Calculated properties

delta-PtBi2 (0 1 0) surface, 10.2 Å film by HSE06 => density of states within about 0.2 eV of the Fermi level 0.377 states/eV per atom
CsCo2P2 [I4/mmm] by OFR2 => density of states within about 0.2 eV of the Fermi level 0.511 states/eV per atom
Hf6ZnSn2, (10-10)-oriented slab, about 13 Å thick (on the ordered crystal's own axes), with Sb for the outermost Sn by PBEsol => density of states within about 0.2 eV of the Fermi level 0.943 states/eV per atom
Ba2Au6Ge3 (10-10) surface [P-62m], 20.5 Å film by PBEsol => density of states within about 0.2 eV of the Fermi level 0.379 states/eV per atom
Ta4W2Mo3 (10-10) surface [P-3m1], 15.6 Å film by HSE06 => density of states within about 0.2 eV of the Fermi level 0.626 states/eV per atom
CaPd2GeSi [I4mm] by PBEsol => density of states within about 0.2 eV of the Fermi level 0.519 states/eV per atom, shear modulus (Hill average) 36.29 GPa, Young's modulus (Hill average) 97.85 GPa, elastic constant C11 153.9 GPa, elastic constant C12 62.10 GPa, elastic constant C13 93.85 GPa
RuRh2Ga3 (1 1 0) surface [P4/mmm], 8.5 Å film by r2SCAN => density of states within about 0.2 eV of the Fermi level 0.506 states/eV per atom
WCrB (1 0 0) surface [Immm], 9.1 Å film by PBEsol => density of states within about 0.2 eV of the Fermi level 0.679 states/eV per atom
ZrAuGa [Pnma], (110) surface, 5.2 Å film by PBEsol => density of states within about 0.2 eV of the Fermi level 0.581 states/eV per atom
CaAu2Al [R-3m], (11-20) surface, 4.5 Å film by r2SCAN (remark: doubtful) => density of states within about 0.2 eV of the Fermi level 0.315 states/eV per atom
Ag3Cu (11-20) surface [P-6m2], 7.0 Å film by LDA (remark: doubtful: the cells may differ in a second way, such as a distortion that only some of them made, so their differences needn't come from the stated change) => density of states within about 0.2 eV of the Fermi level 0.316 states/eV per atom
Nb2S (1 0 0) surface [C2/m], 6.8 Å film by PBEsol => density of states within about 0.2 eV of the Fermi level 0.628 states/eV per atom
Rb (0 0 1) surface [I4/mmm], 10.7 Å film by PBEsol (remark: doubtful) => density of states within about 0.2 eV of the Fermi level 1.157 states/eV per atom
IrNiSn4 (1 0 1) surface [P4/mmm], 3.6 Å film by PBEsol (remark: doubtful) => density of states within about 0.2 eV of the Fermi level 0.678 states/eV per atom
HfZr4Zn (1 1 0) surface [P4/mmm], 4.4 Å film by optB88-vdW => density of states within about 0.2 eV of the Fermi level 1.338 states/eV per atom
Zr4CSb2As, (11-20)-oriented slab, about 7 Å thick, with Sn for the outermost Sb by HSE03 => density of states within about 0.2 eV of the Fermi level 0.706 states/eV per atom
PdNi2P, (010)-oriented slab, about 8 Å thick (on the ordered crystal's own axes), with Pt for the outermost Pd by r2SCAN => density of states within about 0.2 eV of the Fermi level 0.578 states/eV per atom
Mg8Au3Sn2 [Cmmm], (110) surface, 7.6 Å film by PBEsol => density of states within about 0.2 eV of the Fermi level 0.491 states/eV per atom
Zr3TiMo2N6 [C2/m], (110) surface, 8.9 Å film by HSE03 => density of states within about 0.2 eV of the Fermi level 0.231 states/eV per atom
Rh8Al (1 1 0) surface [I4/mmm], 22.7 Å film by HSE06 => density of states within about 0.2 eV of the Fermi level 1.015 states/eV per atom
SrMgGa4 [P6/mmm] by mBEEF => density of states within about 0.2 eV of the Fermi level 0.429 states/eV per atom
In2Al (0 0 1) surface [C2/c], 8.9 Å film by PBEsol+D3(BJ) (remark: doubtful) => density of states within about 0.2 eV of the Fermi level 0.430 states/eV per atom
Co2PtNi2 (1 1 0) surface [I4/mmm], 3.6 Å film by HSE06 (remark: doubtful: the cells may be in different spin or electronic states, so their differences needn't come from the stated change) => density of states within about 0.2 eV of the Fermi level 0.280 states/eV per atom, spin polarisation near the Fermi level -9.58 %, largest spin moment on one atom 2.219 μB
Co5Pd3 [R3m], (11-20) surface, 6.5 Å film by PBEsol => density of states within about 0.2 eV of the Fermi level 1.153 states/eV per atom, spin polarisation near the Fermi level -65.10 %, largest spin moment on one atom 2.081 μB
Sc3SbSe2 (0 1 0) surface [C2/c], 11.7 Å film by r2SCAN+SOC => density of states within about 0.2 eV of the Fermi level 0.634 states/eV per atom
Cs2TaBr2I4 (1 1 0) surface [C2/m], 12.9 Å film by PBEsol => density of states within about 0.2 eV of the Fermi level 1.030 states/eV per atom
MgAg5Ga6 (0 1 0) surface [C2/m], 4.4 Å film by r2SCAN+D3(BJ)-ATM (remark: doubtful) => density of states within about 0.2 eV of the Fermi level 0.487 states/eV per atom
HfIrCoIn [F-43m], (110) surface, 6.7 Å film by r2SCAN => density of states within about 0.2 eV of the Fermi level 0.540 states/eV per atom, spin polarisation near the Fermi level -12.97 %, largest spin moment on one atom 1.373 μB
RuCuGa2 [P4/mmm] by HSE06 => density of states within about 0.2 eV of the Fermi level 0.212 states/eV per atom, mean Fermi velocity 8.734 10⁵ m/s
Fe5Pt4Pd (1 1 0) surface [P4/mmm], 3.8 Å film by r2SCAN => density of states within about 0.2 eV of the Fermi level 0.734 states/eV per atom, largest spin moment on one atom 3.536 μB
Zr4AuAs (1 0 1) surface [P4/mcc], 4.2 Å film by r2SCAN+SOC => density of states within about 0.2 eV of the Fermi level 1.060 states/eV per atom
Ni3Au2CuSn6 (10-10) surface [P-3m1], 10.6 Å film by PBEsol => density of states within about 0.2 eV of the Fermi level 0.534 states/eV per atom